KPbAcO3 (P21/m) by r²SCAN+rVV10 shifted to the HSE06 gap -> principal refractive index at 589 nm (14° from a) 2.06, refractive index at 589 nm at 10° to the c axis 2.16, index of refraction for b-polarized light (589 nm) 2.18
InYI6 (C2) by r²SCAN+rVV10 shifted to the HSE06 gap -> refractive index approximately perpendicular to (001) at a wavelength of 589 nm 2.31, principal refractive index at 589 nm (4° from a) 2.40, index of refraction for b-polarized light (589 nm) 2.41
VCuRb2Cl6 (P-3m1) by r²SCAN+U+rVV10 shifted to the HSE06 gap -> ordinary refractive index at 589 nm 1.43, refractive index n in the crystallographic c direction at λ = 589 nm 2.08
HgAgLiBr4 (Imma) by r²SCAN+rVV10 shifted to the HSE06 gap -> refractive index n along [100] at λ = 589 nm 2.27, index of refraction for b-polarized light (589 nm) 2.38, refractive index n in the crystallographic c direction at λ = 589 nm 2.34
MnY2F8 (C2/m) by r²SCAN+U shifted to the HSE06 gap -> principal refractive index at 589 nm (40° from a) 1.56, refractive index at 589 nm at 20° to the c axis 1.59, index of refraction for b-polarized light (589 nm) 1.60
Na6WP4 (P63mc) by r²SCAN shifted to the HSE06 gap -> ordinary refractive index at 589 nm 3.79, refractive index n in the crystallographic c direction at λ = 589 nm 4.74
La3B2N5 (P2_1/c) by r²SCAN shifted to the HSE06 gap -> refractive index at 589 nm at 5° to the c axis 2.68, index of refraction for b-polarized light (589 nm) 2.75, refractive index at 589 nm nearly normal to the bc plane 2.77
C28H28N2O8 (P-1) by r²SCAN+rVV10 shifted to the HSE06 gap -> principal refractive index at 589 nm (28° from a) 1.54, refractive index at 589 nm at 38° to the c axis 1.84, 589 nm refractive index along an indicatrix axis inclined at 17° to b 1.96
AgCs4Br2Cl (P2/m) by r²SCAN+rVV10 shifted to the HSE06 gap -> principal refractive index at 589 nm (16° from a) 1.91, refractive index at 589 nm at 35° to the c axis 1.92, index of refraction for b-polarized light (589 nm) 2.00
C14H18Cl2N2Pd (P-1) by r²SCAN+rVV10 shifted to the HSE06 gap -> 589 nm refractive index along an indicatrix axis inclined at 27° to b 1.69, principal refractive index at 589 nm (47° from a) 1.84, principal refractive index at 589 nm (48° from a) 1.90
PuSc2Li3Se6 (C2/m) by r²SCAN shifted to the HSE06 gap -> refractive index approximately perpendicular to (001) at a wavelength of 589 nm 2.54, principal refractive index at 589 nm (13° from a) 2.86, 589 nm refractive index along an indicatrix axis inclined at 13° to b 2.87
Ag3CaF6 (Cmmm) by r²SCAN shifted to the HSE06 gap -> refractive index n along [100] at λ = 589 nm 0.54, index of refraction for b-polarized light (589 nm) 1.56, refractive index n in the crystallographic c direction at λ = 589 nm 1.06
YBiSiO5 (Pbca) by r²SCAN shifted to the HSE06 gap + SOC -> refractive index n along [100] at λ = 589 nm 2.05, index of refraction for b-polarized light (589 nm) 2.04, refractive index n in the crystallographic c direction at λ = 589 nm 2.03
Na5SrTaP4 (Cc) by r²SCAN shifted to the HSE06 gap -> index of refraction for b-polarized light (589 nm) 2.95, principal refractive index at 589 nm (33° from a) 2.98, refractive index at 589 nm at 33° to the c axis 3.03
HfNp2Tl2S6 (C2/m) by r²SCAN+rVV10 shifted to the HSE06 gap -> refractive index along c* at a wavelength of 589 nm 2.73, 589 nm refractive index along an indicatrix axis inclined at 28° to b 3.85, principal refractive index at 589 nm (28° from a) 4.18
V13BaO18 (P-1) by r²SCAN+U shifted to the HSE06 gap -> refractive index at 589 nm at 16° to the c axis 2.29, principal refractive index at 589 nm (33° from a) 2.31, 589 nm refractive index along an indicatrix axis inclined at 54° to b 2.26
Cu4Gd4Cs2S9 (C2/m) by r²SCAN shifted to the HSE06 gap -> principal refractive index at 589 nm (15° from a) 2.65, index of refraction for b-polarized light (589 nm) 2.72, refractive index at 589 nm at 33° to the c axis 2.80
YKTeSe (R3m) by r²SCAN+rVV10 shifted to the HSE06 gap -> ordinary refractive index at 589 nm 2.68, refractive index n in the crystallographic c direction at λ = 589 nm 2.44
Na3Y2MnS6 (C2/m) by r²SCAN shifted to the HSE06 gap -> index of refraction for b-polarized light (589 nm) 2.37, refractive index approximately perpendicular to (001) at a wavelength of 589 nm 2.36, principal refractive index at 589 nm (4° from a) 2.76
KAgAlF6 (C2) by r²SCAN shifted to the HSE06 gap -> refractive index at 589 nm at 30° to the c axis 1.40, principal refractive index at 589 nm (31° from a) 1.51, index of refraction for b-polarized light (589 nm) 1.61
ReLi2F6 (P4_2/mnm) by r²SCAN shifted to the HSE06 gap -> ordinary refractive index at 589 nm 1.55, refractive index n in the crystallographic c direction at λ = 589 nm 1.58
PuNaK2F8 (I4/mmm) by r²SCAN shifted to the HSE06 gap -> ordinary refractive index at 589 nm 1.56, refractive index n in the crystallographic c direction at λ = 589 nm 1.57
PaLiSb2S6 (R3) by r²SCAN+rVV10 shifted to the HSE06 gap -> ordinary refractive index at 589 nm 3.24, refractive index n in the crystallographic c direction at λ = 589 nm 3.13
YAcB2O6 (C2/c) by r²SCAN shifted to the HSE06 gap -> refractive index at 589 nm at 32° to the c axis 1.76, principal refractive index at 589 nm (51° from a) 1.83, index of refraction for b-polarized light (589 nm) 1.84